DFT results

Q: What does PBEsol give for La2GaO2 (I4/mmm, no. 139)?
A: The energy of formation is -2.38 eV/atom.